First-principles data

According to r2SCAN+U+rVV10, Tl2NiBr5 in I4mm has a shortest Ni–Br bond length of 2.41 Å and a shortest Tl–Br bond length of 3.42 Å.